With r2SCAN+rVV10, we obtain for InAl7Sb8 (space group C2) a density of 4.45 g/cm³, an energy above competing phases of 1 meV/atom and a cohesive energy of 3.43 eV/atom. Calculations on Tl2ZrS3 (space group P21/m) with HSE yield a calculated band gap of 1.43 eV. Calculations on Sc2LiNaTe4 (space group R-3m) with the study of doping limits (r2SCAN+rVV10, against HSE06's band edges) yield a p-type doping limit above the valence-band top of -0.13 eV and a n-type doping limit below the conduction-band bottom of -0.38 eV. With r2SCAN+rVV10, we obtain for the (0001) surface of Li5Si2 (space group R-3m) a surface energy of 0.78 J/m². Calculations on SrO (strontia) (space group Pm-3m) with an estimate of Ce³⁺'s light (r2SCAN+U ΔSCF and a learned potential's force constants) yield an estimated Stokes shift of Ce³⁺ of 0.31 eV and an estimated width of each of Ce³⁺'s two emission bands at 300 K of 218 meV. With r²SCAN, we obtain for W15Ge (space group Pm-3m) a calculated band gap of 0.00 eV. Calculations on Bi4TiBa4 (space group P-43n) with r2SCAN+rVV10 yield a volume of 41.9 Å³ per atom. Calculations on Nb5Si3P (space group P63/mcm) with r²SCAN yield a bulk modulus of 195 GPa.